Simulation summary

At the HSE06 ΔSCF on r²SCAN geometries level, an interstitial H atom in 2H-molybdenum disulfide [P63/mmc, #194] (2H polytype, at the measured lattice, charge -1, atom: S with 3 Mo at 2.39 to 2.41 Å, 4.5 Å from the defect) (remark: such values missed their lab check, which had only other elements) shows a ΔE_B(S 2p) relative to the perfect crystal of -0.52 eV.
According to HSE06 ΔSCF on r²SCAN geometries, a N substitutional on O complexed with a S substitutional on O in alpha-quartz silica [P3221, #154] (charge +1, atom: S with 1 N at 1.74 Å and 2 Si at 2.19 to 2.29 Å, part of the defect) (remark: such values missed their lab check, which had only other elements) has a S 2p core-level shift with respect to S_O in the 0 charge state of 3.70 eV.
At the HSE06 ΔSCF on r²SCAN geometries level, a C substitutional on S complexed with a S monovacancy in tungstenite (tungsten disulfide) [P63/mmc, #194] (2H polytype, at the measured lattice, charge 0, atom: S with 3 W at 2.37 to 2.42 Å, 3.2 Å from the defect) (remark: such values missed their lab check, which had only other elements) shows a ΔE_B(S 2p) relative to the perfect crystal of 0.07 eV.
At the r²SCAN ΔSCF level, substitutional N complexed with substitutional S in silicon (Si) (charge +1, atom: S with 3 Si at 2.31 Å, part of the defect) (remark: such values missed their lab check, which had only other elements; one k-point can split like atoms by about 0.3 eV; less sure, as charge may have moved towards the hole) shows a S 2p core-level shift with respect to S_Si in the 0 charge state of 0.51 eV and a final-state contribution to the S 2p core-level shift relative to S on the Si site in charge state 0 of 0.42 eV.
According to r²SCAN ΔSCF, a S substitutional on O complexed with an O monovacancy in zinc oxide (ZnO) (charge +2, atom: S with 4 Zn at 2.21 to 2.28 Å, part of the defect) (remark: such values missed their lab check, which had only other elements) has a S 2p core-level shift with respect to S_O in the 0 charge state of 1.03 eV, an initial-state S 2p binding-energy shift with respect to the S_O defect with charge 0 of 1.10 eV and a final-state contribution to the S 2p core-level shift relative to S on the O site in charge state 0 of -0.07 eV.
According to r²SCAN ΔSCF, N on O's site next to S on O's site in monoclinic HfO2 [P21/c] (charge -1, on the O site with 3 Hf at 2.04 to 2.14 Å and the O site with 4 Hf at 2.14 to 2.25 Å, atom: S with 5 Hf at 2.37 to 3.18 Å and 8 O at 2.67 to 3.01 Å, part of the defect) (remark: such values missed their lab check, which had only other elements) has a S 2p core-level shift with respect to S_O in the 0 charge state of -0.19 eV, an initial-state S 2p binding-energy shift with respect to the S_O defect with charge 0 of -0.18 eV and a final-state contribution to the S 2p core-level shift relative to S on the O site in charge state 0 of -0.01 eV.